Calculated properties

FePt6Zn (P4/mmm) by DFT-r2SCAN => interband ε2 (0.5 eV) 32, interband ε2 (0.75 eV) 43, interband ε2 (1 eV) 60, interband ε2 (1.25 eV) 42, interband ε2 (1.5 eV) 43, interband ε2 (2 eV) 32
Ti₂Mo₅ (R3̄m) by DFT-r2SCAN => interband ε2 (0.5 eV) 105, interband ε2 (0.75 eV) 68, interband ε2 (1 eV) 51, interband ε2 (1.25 eV) 51, interband ε2 (1.5 eV) 41, interband ε2 (2 eV) 30
YRuGa (Pnma) by DFT-r2SCAN => interband ε2 (3 eV) 14, interband ε2 (5 eV) 7.3
Pd₃RhTe₈ (C2/m) by r²SCAN+rVV10 => interband ε2 (3 eV) 8.4, interband ε2 (5 eV) 3.6
Ca₂AgZn (Amm2) by DFT-r2SCAN => interband ε2 (0.5 eV) 81, interband ε2 (0.75 eV) 42, interband ε2 (1 eV) 22, interband ε2 (1.25 eV) 19, interband ε2 (1.5 eV) 13, interband ε2 (2 eV) 8.1
SrNi₂Cu (R3̄m) by DFT-r2SCAN => interband ε2 (3 eV) 8.3, interband ε2 (5 eV) 3.3
MgIn₄Sn₃ (Immm) by DFT-r2SCAN => interband ε2 (3 eV) 7.1, interband ε2 (5 eV) 1.6
Ca₆Ga₂N (Fm3̄m) by DFT-r2SCAN => interband ε2 (3 eV) 9.6, interband ε2 (5 eV) 4.7
CuSn (Cmcm) by DFT-r2SCAN => interband ε2 (0.5 eV) 54, interband ε2 (0.75 eV) 47, interband ε2 (1 eV) 48, interband ε2 (1.25 eV) 31, interband ε2 (1.5 eV) 28, interband ε2 (2 eV) 21
HoPtSn (P6̄2m) by DFT-r2SCAN => interband ε2 (0.5 eV) 8.3, interband ε2 (0.75 eV) 6.6, interband ε2 (1 eV) 14, interband ε2 (1.25 eV) 23, interband ε2 (1.5 eV) 29, interband ε2 (2 eV) 21
PbTaSe₂ (P6̄m2) by DFT-r2SCAN => interband ε2 (3 eV) 12, interband ε2 (5 eV) 12
La₂Ni₃AuSn₄ (P4̄m2) by DFT-r2SCAN => interband ε2 (3 eV) 10, interband ε2 (5 eV) 8.2